DFT results

DFT (r2SCAN) run on YCu6Ga6 (space group Immm), (010) surface (remark: on the YGa4 side of (010), nearest to Ga and Y) finished: r2SCAN E_act for surface dissociation of NH3 (gas-phase initial state) = 0.15 eV, Ea(NH3* dissociation, r2SCAN) = 1.28 eV, r2SCAN saddle-point energy for NH3 dissociation = 0.15 eV, r2SCAN final-state (FS) energy of NH3 split into neighbouring adsorbates = -0.26 eV
DFT (r2SCAN) run on (102) tetragonal ZnGa2SiAs4 surface (space group No. 121) (remark: on (102), with the saddle 0.68 eV below the gas) finished: r2SCAN E_act for surface dissociation of NH3 (gas-phase initial state) = 0.00 eV
DFT (r2SCAN) run on (10-10) hexagonal BaSrAs2 surface (space group No. 189) (remark: on (10−10), with the saddle 0.27 eV below the gas) finished: r2SCAN E_act for surface dissociation of NH3 (gas-phase initial state) = 0.00 eV
DFT (r2SCAN) run on (001) tetragonal LaCuGeN surface (space group No. 129) (remark: on (001), with the saddle 0.39 eV below the gas) finished: r2SCAN E_act for surface dissociation of NH3 (gas-phase initial state) = 0.00 eV
DFT (r2SCAN) run on (110) tetragonal Sr2ZnSnN2 surface (space group No. 99) (remark: on (110), with the saddle 0.29 eV below the gas) finished: r2SCAN E_act for surface dissociation of NH3 (gas-phase initial state) = 0.00 eV
DFT (r2SCAN) run on Li4CaO (space group I4/mmm), (001) surface (remark: on the CaO side of (001), with the saddle 0.13 eV below the gas) finished: r2SCAN E_act for surface dissociation of NH3 (gas-phase initial state) = 0.00 eV
DFT (r2SCAN) run on Ca2HgGa (space group P21/m), (10-1) surface (remark: on (10−1), N next to Ca, H to Ca and Hg) finished: r2SCAN E_act for surface dissociation of NH3 (gas-phase initial state) = 0.13 eV, Ea(NH3* dissociation, r2SCAN) = 0.92 eV, r2SCAN saddle-point energy for NH3 dissociation = 0.13 eV
DFT (r2SCAN) run on (001) tetragonal La5SiTe4 surface (space group No. 87) (remark: on (001), N next to La, H to La and Si) finished: r2SCAN E_act for surface dissociation of NH3 (gas-phase initial state) = 0.12 eV, Ea(NH3* dissociation, r2SCAN) = 0.97 eV, r2SCAN saddle-point energy for NH3 dissociation = 0.12 eV, r2SCAN final-state (FS) energy of NH3 split into neighbouring adsorbates = -0.72 eV
DFT (r2SCAN) run on HfCu6Al6 (space group Immm), (010) surface (remark: on the Al side of (010), with the saddle 0.08 eV below the gas) finished: r2SCAN E_act for surface dissociation of NH3 (gas-phase initial state) = 0.00 eV
DFT (r2SCAN) run on (100) cubic CaNi4In surface (space group No. 216) (remark: on (100), with the saddle 0.12 eV below the gas) finished: r2SCAN E_act for surface dissociation of NH3 (gas-phase initial state) = 0.00 eV
DFT (r2SCAN) run on (10-11) trigonal MgHfBi2 surface (space group No. 164) (remark: on (10−11), next to Hf) finished: r2SCAN E_act for surface dissociation of NH3 (gas-phase initial state) = 0.24 eV, Ea(NH3* dissociation, r2SCAN) = 1.19 eV, r2SCAN saddle-point energy for NH3 dissociation = 0.24 eV
DFT (r2SCAN) run on (10-10) hexagonal K7AsTeS surface (space group No. 186) (remark: on (10−10), N next to K, H to As and K) finished: r2SCAN E_act for surface dissociation of NH3 (gas-phase initial state) = 0.21 eV, Ea(NH3* dissociation, r2SCAN) = 0.78 eV, r2SCAN saddle-point energy for NH3 dissociation = 0.21 eV
DFT (r2SCAN) run on (11-20) trigonal Sr2LaIn5As6 surface (space group No. 156) (remark: on (11−20), with the saddle 0.32 eV below the gas) finished: r2SCAN E_act for surface dissociation of NH3 (gas-phase initial state) = 0.00 eV
DFT (r2SCAN) run on (100) cubic HfTa3C4 surface (space group No. 221) (remark: on the TaC side of (100), N next to Ta, H to C and Ta) finished: r2SCAN E_act for surface dissociation of NH3 (gas-phase initial state) = 0.22 eV, Ea(NH3* dissociation, r2SCAN) = 1.15 eV, r2SCAN saddle-point energy for NH3 dissociation = 0.22 eV
DFT (r2SCAN) run on (100) cubic Y4GaTe3 surface (space group No. 217) (remark: on (100), with the saddle 0.05 eV below the gas) finished: r2SCAN E_act for surface dissociation of NH3 (gas-phase initial state) = 0.00 eV
DFT (r2SCAN) run on (20-1) monoclinic Nd3TaN4 surface (space group No. 15) (remark: on (20−1), with the saddle 0.35 eV below the gas) finished: r2SCAN E_act for surface dissociation of NH3 (gas-phase initial state) = 0.00 eV
DFT (r2SCAN) run on (20-1) monoclinic Ca2AgSi2 surface (space group No. 12) (remark: on (20−1), N next to Ca, H to Ca and Si) finished: r2SCAN E_act for surface dissociation of NH3 (gas-phase initial state) = 0.06 eV, Ea(NH3* dissociation, r2SCAN) = 0.88 eV, r2SCAN saddle-point energy for NH3 dissociation = 0.06 eV, r2SCAN final-state (FS) energy of NH3 split into neighbouring adsorbates = -0.81 eV
DFT (r2SCAN) run on (10-1) monoclinic Ca2ZnGa surface (space group No. 11) (remark: on (10−1), N next to Ca, H to Ca and Zn) finished: r2SCAN E_act for surface dissociation of NH3 (gas-phase initial state) = 0.04 eV, Ea(NH3* dissociation, r2SCAN) = 0.81 eV, r2SCAN saddle-point energy for NH3 dissociation = 0.04 eV, r2SCAN final-state (FS) energy of NH3 split into neighbouring adsorbates = -1.62 eV
DFT (r2SCAN) run on SrCuIn (space group Pnma), (101) surface (remark: on (101), N next to Sr, H to Cu and Sr) finished: r2SCAN E_act for surface dissociation of NH3 (gas-phase initial state) = 0.17 eV, Ea(NH3* dissociation, r2SCAN) = 0.88 eV, r2SCAN saddle-point energy for NH3 dissociation = 0.17 eV, r2SCAN final-state (FS) energy of NH3 split into neighbouring adsorbates = -1.27 eV
DFT (r2SCAN) run on CaZn2N2 (space group P-3m1), (0001) surface (remark: on (0001), with the saddle 0.16 eV below the gas) finished: r2SCAN E_act for surface dissociation of NH3 (gas-phase initial state) = 0.00 eV
DFT (r2SCAN) run on (102) tetragonal LaZnSnO surface (space group No. 129) (remark: on (102), N next to La, H to La and O) finished: r2SCAN E_act for surface dissociation of NH3 (gas-phase initial state) = 0.07 eV, Ea(NH3* dissociation, r2SCAN) = 0.85 eV, r2SCAN saddle-point energy for NH3 dissociation = 0.07 eV